DFT results

[r2SCAN+rVV10 with HSE06 band edges] tin monoxide (001) deposited on strontium hafnate (101), fit 2: valence band step from SrHfO3 to SnO = 2.53 eV, conduction band step from SrHfO3 to SnO = -2.97 eV
[r2SCAN+rVV10 with HSE06 band edges] I41/amd TiO2(101) on R-3m Bi2Te2S(0001): valence band step from Bi2Te2S to TiO2 = -3.08 eV, conduction band step from Bi2Te2S to TiO2 = 0.277 eV
[r2SCAN+rVV10 with HSE06 band edges] c-BN (110) deposited on tetragonal hafnium oxide (100), fit 4: valence band step from HfO2 to BN = 1.20 eV, conduction band step from HfO2 to BN = 0.691 eV
[r2SCAN+rVV10 with HSE06 band edges] AlInAs2 (112) [zincblende (110)] deposited on tungsten diselenide (0001): valence band step from WSe2 to AlInAs2 = -0.121 eV, conduction band step from WSe2 to AlInAs2 = -0.138 eV
[r2SCAN+rVV10 with HSE06 band edges] silver metasilicate (010) deposited on rhombohedral alumina (01-12): valence band step from Al2O3 to Ag2SiO3 = 1.88 eV, conduction band step from Al2O3 to Ag2SiO3 = -4.30 eV
[r2SCAN+rVV10 with HSE06 band edges] CdZnTe2 (001) [zincblende (100)] deposited on yttrium indium oxide (10-10): valence band step from YInO3 to CdZnTe2 = 2.51 eV, conduction band step from YInO3 to CdZnTe2 = 0.469 eV
[r2SCAN+rVV10 with HSE06 band edges] Ag2BaS2 (10-11) deposited on magnesium antimonide (10-11): valence band step from Mg3Sb2 to Ag2BaS2 = -1.74 eV, conduction band step from Mg3Sb2 to Ag2BaS2 = -0.272 eV
[r2SCAN+rVV10 with HSE06 band edges] yttrium oxide (110) deposited on gallium antimonide (110): valence band step from GaSb to Y2O3 = -2.73 eV, conduction band step from GaSb to Y2O3 = 2.34 eV
[r2SCAN+rVV10 with HSE06 band edges] calcium magnesium nitride (0001) deposited on rhombohedral alumina (0001): valence band step from Al2O3 to CaMg2N2 = 4.41 eV, conduction band step from Al2O3 to CaMg2N2 = -0.478 eV
[r2SCAN+rVV10 with HSE06 band edges] zinc gallium selenide (100) deposited on CZTS (100): valence band step from Cu2ZnSnS4 to ZnGa2Se4 = -0.371 eV, conduction band step from Cu2ZnSnS4 to ZnGa2Se4 = 0.728 eV
[r2SCAN+rVV10 with HSE06 band edges] gadolinium scandate (001) deposited on tetragonal barium titanate (110) (remark: 4f levels left out): valence band step from BaTiO3 to GdScO3 = 0.404 eV, conduction band step from BaTiO3 to GdScO3 = 3.40 eV
[r2SCAN+rVV10 with HSE06 band edges] calcium peroxide (001) deposited on InGaAs2 (100) [zincblende (110)], fit 2: valence band step from InGaAs2 to CaO2 = -1.73 eV, conduction band step from InGaAs2 to CaO2 = 2.82 eV
[r2SCAN+rVV10 with HSE06 band edges] rhombohedral indium monoselenide (0001) deposited on barium zinc oxysulfide (011): valence band step from BaZnOS to InSe = -0.577 eV, conduction band step from BaZnOS to InSe = -2.83 eV
[r2SCAN+rVV10 with HSE06 band edges] P-4m2 Si3Ge(112) [diamond structure (110)] on Pm-3m LaAlO3(110): valence band step from LaAlO3 to Si3Ge = 4.69 eV, conduction band step from LaAlO3 to Si3Ge = 0.642 eV
[r2SCAN+rVV10 with HSE06 band edges] silver indium telluride (001) deposited on titanium dioxide (100) [P42/mnm]: valence band step from TiO2 to AgInTe2 = 2.03 eV, conduction band step from TiO2 to AgInTe2 = -0.551 eV
[r2SCAN+rVV10 with HSE06 band edges] R-3m KNdTe2(10-14) on Pm-3m BaSnO3(100) (remark: 4f levels left out): valence band step from BaSnO3 to KNdTe2 = 2.70 eV, conduction band step from BaSnO3 to KNdTe2 = 1.70 eV
[r2SCAN+rVV10 with HSE06 band edges] Ba2ZnN2 (001) deposited on germanium (100): valence band step from Ge to Ba2ZnN2 = -1.08 eV, conduction band step from Ge to Ba2ZnN2 = -0.571 eV
[r2SCAN+rVV10 with HSE06 band edges] cadmium diphosphide (100) deposited on zinc oxide (11-20): valence band step from ZnO to CdP2 = 1.67 eV, conduction band step from ZnO to CdP2 = 1.26 eV
[r2SCAN+rVV10 with HSE06 band edges] hafnium trisulfide (001) deposited on silver gallium telluride (110): valence band step from AgGaTe2 to HfS3 = -1.36 eV, conduction band step from AgGaTe2 to HfS3 = -0.480 eV
[r2SCAN+rVV10 with HSE06 band edges] magnesium iodide (0001) deposited on lead sulfide (111): valence band step from PbS to MgI2 = -2.89 eV, conduction band step from PbS to MgI2 = 0.801 eV
[r2SCAN+rVV10 with HSE06 band edges] zinc metasilicate (010) deposited on RbO (011): valence band step from RbO to ZnSiO3 = -3.84 eV, conduction band step from RbO to ZnSiO3 = -1.79 eV
[r2SCAN+rVV10 with HSE06 band edges] Fm-3m CeO2(111) on R-3m MgAl2Se4(0001): valence band step from MgAl2Se4 to CeO2 = -1.26 eV, conduction band step from MgAl2Se4 to CeO2 = 0.256 eV
[r2SCAN+rVV10 with HSE06 band edges] tin telluride (111) deposited on tungsten diselenide (0001): valence band step from WSe2 to SnTe = 1.06 eV, conduction band step from WSe2 to SnTe = -0.0980 eV
[r2SCAN+rVV10 with HSE06 band edges] ScPdSb (110) deposited on lutetium orthovanadate (100): valence band step from LuVO4 to ScPdSb = 4.00 eV, conduction band step from LuVO4 to ScPdSb = -0.0176 eV